Compound & Space group & System & Method & Remark & Electron affinity [eV] \\
\hline
Ag3PTe4 & Pmn21 & (100) surface, 8.7 Å film & r2SCAN & - & 3.59 \\
K$_2$TiBr$_4$I$_2$ & #12 & (001) surface plane, slab thickness = 6.2 Å & rev-vdW-DF2 & - & 4.90 \\
SnGeSi & Imma & (010) surface, 8.4 Å film, hydrogen-capped & HSE06 & - & 3.51 \\
Y$_2$ScAlO$_6$ & #148 & (11$\bar{2}$0) surface plane, slab thickness = 8.2 Å & N12 & - & 2.14 \\
KCuTe & #187 & (11$\bar{2}$0) surface plane, slab thickness = 15.4 Å & r2SCAN & - & 2.39 \\
AgInSe$_2$ & #156 & (11$\bar{2}$0) surface plane, slab thickness = 4.3 Å & r2SCAN & - & 3.82 \\
ordered AgBr$_{0.5}$I$_{0.5}$ & #186 & ultrathin sheet, layer number N = 1 & rev-vdW-DF2 & doubtful & 4.64 \\
CaTiF$_6$ & #12 & (100) surface plane, slab thickness = 12.3 Å & r2SCAN+rVV10 & - & 4.52 \\
Al$_2$NP & #26 & (110) surface plane, slab thickness = 6.0 Å & PBEsol & - & 3.51 \\
ordered Mg$_{0.2}$Cd$_{0.6}$Hg$_{0.2}$Te & #8 & (010) surface plane, slab thickness = 9.2 Å & WC & - & 3.91 \\
YGaF$_6$ & #225 & (001) surface plane, slab thickness = 12.2 Å & PBEsol & - & 3.35 \\
RbKCdO$_2$ & #107 & (110) surface plane, slab thickness = 11.3 Å & r2SCAN & - & 2.03 \\